DFT results

LAK on r2SCAN geometries predicts that an O atom (bonded to 2 In and 1 Ga; 3.60 Å from the defect) at interstitial H (charge -1; as a hydroxyl; nearest metals In at 2.6 Å, Ga at 2.6 Å, In at 2.6 Å, Ga at 2.9 Å and Ga at 3.3 Å) in amorphous indium gallium zinc oxide with an atomic ratio of In:Ga:Zn = 1:2:1 (remark: such values missed their lab check; a learned potential made the glass; metals trap two of the electrons, and in HSE06 such forms are almost never as stable as charge +1; includes a lasting rearrangement of the glass) has an oxygen-17 quadrupolar coupling C_Q of 5.20 MHz.